Simulation summary

Formula & Symmetry & Case & Method & Result \\
\hline
monoclinic LiBaCoGe & P21/m, no. 11 & (001) slab, treated as non-magnetic & GGA-PBE & workfunction 1.82 eV \\
TiNI & R-3m & - & r2SCAN+D4 & magnetic moment 0.00 μB per atom \\